Simulation summary

We ran PBE0-D3(BJ) on the gas-phase reaction YCl2(SMe) → YCl2 + SMe and found that its R(Y-S_LG) in the reactant, LG = leaving group is 2.510 angstrom, its cumulative Wiberg-Mayer bond order of the leaving ligand to the remaining fragment is 1.03, its relaxed bond stiffness (inverse compliance) of the bond being cleaved is 173 N/m, its q_Bader(LG), reactant (LG = leaving group) is -0.63 e and its electronic bond dissociation energy without fragment relaxation is 369 kJ/mol.
When the gas-phase reaction Y(SMe)3 → Y(SMe)2 + SMe is calculated with PBE0-D3(BJ), the R(Y-S_LG) in the reactant, LG = leaving group is 2.531 angstrom, the cumulative Wiberg-Mayer bond order of the leaving ligand to the remaining fragment is 0.99, the relaxed bond stiffness (inverse compliance) of the bond being cleaved is 163 N/m, the q_Bader(LG), reactant (LG = leaving group) is -0.66 e and the electronic bond dissociation energy without fragment relaxation is 384 kJ/mol.